Computed values

Formula, Symmetry, System, Functional, Remark, Result
excess fluorine atom in a-W36Si14N50, -, "in one cell, at the highest saddle of the easiest endless path, with nearby atoms Si 1.76, W 2.05, N 2.25 Å away, without zero-point energy", PBEsol on rescaled r2SCAN geometries, "not checked against measurements; the glass itself settled at a site, which makes this unsure; a most stable site has a host atom moved to another place, and a lower one may have been missed; for H in metallic glasses such barriers are mostly above the measured ones; a learned potential made the glass", activation energy for diffusion 3.92 eV
tetragonal SrTiO3, -, "Os replacing Ti, charge +3, spin 1/2, about C1 symmetry, nucleus: O with 1 Os at 1.87 Å, 1 Ti at 2.16 Å and 2 Sr at 2.81 to 2.82 Å, 1.87 Å from the atom with the most spin, mean of 2 alike", PBEsol on HSE06 geometries, some of the distortion may be the host's own, isotropic ¹⁷O HFCC -1.67 MHz; uniaxial hyperfine constant b of the oxygen-17 nucleus (A∥ = a + 2b) -15.3 MHz; Voronoi spin population of the atom 0.106 electrons
Ni2Si, Pnma, Co on Si's site, optB86b-vdW on r2SCAN geometries, not checked against measurements, "defect formation energy of dissolved Co, chemical potentials fixed by bulk Co and bulk Si 1.96 eV"
clean RuAl(110) surface, -, "surface Ru atom (bonded to 6 Al and 4 Ru, and to 2 C of the adsorbate; 0.2 Å above the adsorbate-free surface's top heavy atom) beside intact adsorbed CoCp2, coverage 1.00 per nm²", RPBE ΔSCF on r2SCAN+rVV10 geometries, "its lab check passed, but had no case like this; partly dissociated, with a bond stretched by over 18%; may be in another magnetic state; at best metastable, as a reacted form is lower", Ru 3d5/2 chemical shift referenced to the substrate's own Ru 3d5/2 line 0.33 eV
initially adsorbate-free 4H-SiC(11-20) bearing 7.5 adsorbed HF per nm², -, "removal of one surface atom as CF4(g), 1.07 nm² cell", rev-vdW-DF2//r2SCAN+rVV10, not checked against measurements; an upper bound, "lowest-energy removal cost among the sites examined, any ligands taken off the surface 13.23 eV"
amorphous In-Zn oxide (In:Zn = 1:2), -, "Zn atom (bonded to 4 O; 3.68 Å from the defect) at interstitial H (charge -1; as H on metal; nearest metals Zn at 1.6 Å, Zn at 1.7 Å, In at 2.8 Å, Zn at 2.8 Å and Zn at 3.3 Å)", r²SCAN, such values missed their lab check; a learned potential made the glass; usually not the lowest form at this charge, ⁶⁷Zn NMR quadrupolar coupling parameter C_Q -21.7 MHz; electric-field-gradient (EFG) asymmetry η 0.51
gaseous SbCl3(PMe3), -, name: trichloro(trimethylphosphine)antimony, binary-encounter-Bethe (BEB) theory on G0W0 levels//ωB97X-D3(BJ), not checked against measurements, ⟨σ_ion v⟩ for Maxwellian electrons at kT_e = 2 eV 9.1e-16 m³/s; ⟨σ_ion v⟩ for Maxwellian electrons at kT_e = 3 eV 7.2e-15 m³/s; ⟨σ_ion v⟩ for Maxwellian electrons at kT_e = 5 eV 4.5e-14 m³/s; ⟨σ_ion v⟩ for Maxwellian electrons at kT_e = 10 eV 2.2e-13 m³/s
pristine RuO2(110), -, "ordered monolayer of the phosphonic acid C12H27O3P (R-PO(OH)2 → RPO3H* + H*, R = dodecyl, H* on a surface anion), 2.55 molecules per nm², 1 per cell", optB88-vdW on rev-vdW-DF2 geometries, not checked against measurements; r2SCAN+rVV10's magnetism here may be an artefact; noisy by about 0.05 eV, bare-surface work function Φ_0 5.75 eV